Calculated properties

SiO2 (P1), +2% uniaxial strain along [100] by DFT-r2SCAN -> electron effective mass m* 0.58 m_e [measured: SiO2 (amorphous): electron mass 0.5 m_e (film, tunnelling effective mass, thermally grown thin oxide, Fowler-Nordheim tunnelling)]
rhombohedral gallium sulfide (GaS) (R-3m, No. 166), -1.2% uniaxial strain along [11-20] by TASK -> electron effective mass m* 0.56 m_e
monoclinic lithium thallium oxide (LiTlO) (C2/m, No. 12) by r²SCAN+D3(BJ) (remark: doubtful) -> electron effective mass m* 0.37 m_e
rhombohedral lanthanum rhodium hydride (LaRhH₆) (R-3m, No. 166) by DFT-HSE06 -> electron effective mass m* 0.50 m_e
trigonal magnesium lead zinc telluride (MgPb₂Zn₃Te₆) (P3m1, No. 156) by PBEsol+D3(BJ) -> electron effective mass m* 0.45 m_e
RbKHgTe (F-43m) by DFT-HSE06 -> electron effective mass m* 0.36 m_e
hexagonal WO3 (P6/mmm), +1% biaxial strain in the (11-20) plane by DFT-r2SCAN -> electron effective mass m* 0.28 m_e [measured: unstrained WO3 (P21/c): electron mass 0.9 m_e (298 K, approximate value)]
orthorhombic lead zirconium titanium oxide (Pb₂ZrTiO₆) (Pmm2, No. 25), -0.75% biaxial strain in the (001) plane by DFT (LDA) (remark: doubtful) -> electron effective mass m* 0.88 m_e
orthorhombic ScOF (Pmmn, No. 59) by GLLB-SC (remark: doubtful) -> electron effective mass m* 2.22 m_e
rhombohedral magnesium lanthanum oxide (Mg₃La₂O₆) (R3m, No. 160) by AM05 -> electron effective mass m* 0.57 m_e
orthorhombic BaCaAl₄Se₄Te₄ (C222, No. 21), +0.75% uniaxial strain along [010] by EV93 -> electron effective mass m* 0.47 m_e
monoclinic silver cadmium aluminum telluride (AgCdAlTe₃) (Cm, No. 8), +1.6% biaxial strain in the (001) plane by DFT-PBEsol -> electron effective mass m* 0.08 m_e